1. Cu7ZnAl4 in P-1: r2SCAN meta-GGA ΔHf -0.17 eV/atom
2. Ca₃Si₄Zn₄ in Immm, No. 71: r2SCAN meta-GGA imaginary dielectric function ε2 (interband only) at 0.5 eV 16, imaginary dielectric function ε2 (interband only) at 0.75 eV 14, imaginary dielectric function ε2 (interband only) at 1 eV 13, imaginary dielectric function ε2 (interband only) at 1.25 eV 12, imaginary dielectric function ε2 (interband only) at 1.5 eV 7.3, imaginary dielectric function ε2 (interband only) at 2 eV 14
3. CuGe₂La₂ in C2/m, No. 12: r2SCAN meta-GGA free-carrier plasma frequency 1.32 eV, Fermi-surface rms average of vF 2.80 ×10⁵ m/s, figure of merit ρ0λ 89.6 ×10⁻¹⁶ Ω m², ħω_p,min 0.98 eV, maximum Drude plasma frequency 1.57 eV, resistivity scaling figure of merit ρλ for the best axis 73.3 ×10⁻¹⁶ Ω m²
4. TeTi₃ in P2₁/m, No. 11: r2SCAN meta-GGA maximum ρλ over the transport axes 44.8 ×10⁻¹⁶ Ω m²
5. BaCo2(PO4)2 in R-3: r²SCAN+U electric field gradient (EFG) Vzz at barium nuclei 10.8 ×10²¹ V/m², Ba-site field-gradient asymmetry parameter 0.00, Ba quadrupolar coupling magnitude 61.5 MHz, highest Ba NQR frequency 30.7 MHz, electric field gradient (EFG) Vzz at cobalt nuclei 10.7 ×10²¹ V/m², Co-site field-gradient asymmetry parameter 0.00
6. Ge₄Sc₃Zn₄ in C2/m, No. 12: r2SCAN meta-GGA free-carrier plasma frequency 3.30 eV, Fermi-surface rms average of vF 4.94 ×10⁵ m/s, figure of merit ρ0λ 23.2 ×10⁻¹⁶ Ω m², ħω_p,min 2.79 eV, maximum Drude plasma frequency 3.93 eV, resistivity scaling figure of merit ρλ for the best axis 16.7 ×10⁻¹⁶ Ω m²
7. Pd₆Sc₅Ti in Immm, No. 71: r2SCAN meta-GGA σ_abs/V for a small spherical nanoparticle in water at λ = 400–700 nm 27 μm²/μm³, σ_abs/V for a small spherical nanoparticle in water at λ = 700–1350 nm 6.5 μm²/μm³
8. Cs2RbCrO4 in C2: r²SCAN+U Cs 5p orbital occupancy per atom 5.9, occupied Cs 5p band centre relative to the VBM -9.42 eV, Rb 4p orbital occupancy per atom 5.9, occupied Rb 4p band centre relative to the VBM -12.32 eV, Cr 3d orbital occupancy per atom 4.0, occupied Cr 3d band centre relative to the VBM -4.95 eV